Calculations on tetragonal Ca2Zn7In (space group P-4m2) with PET-MAD-S 1.6 (machine-learned potential) yield a single-crystal elastic constant C44 of 27.32 GPa and a Poisson's ratio (Voigt–Reuss–Hill average) of 0.322. With HISS+SOC, we obtain for the (010) face of orthorhombic TiNb2Mo3 (space group Amm2) (6.8 Å film) (remark: doubtful: it includes the strain energy of another functional's geometry) a surface energy per unit area of 2.9 J/m².